Simulation summary

We ran WC on Mo4Rh2CoNi (Pmm2, No. 25) (superlattice with a 1 + 1 repeat) and found that its calculated band gap is 0.0 eV. When Ru3Co2Ni (P3m1, No. 156) is calculated with DFT (PBEsol), the calculated band gap is 0.0 eV. When Ta2MoFe (P4/mmm, No. 123) is calculated with WC, the calculated band gap is 0.0 eV. We ran WC on RhIn2 (P4/mmm, No. 123) and found that its calculated band gap is 0.0 eV.